First-principles data

Li5Zn4 [P-3m1] by DFT (r2SCAN) → total magnetic moment per atom 0.00 μB/atom
CsBaF3 [R3c] by DFT (r2SCAN) → total magnetic moment per atom 0.00 μB/atom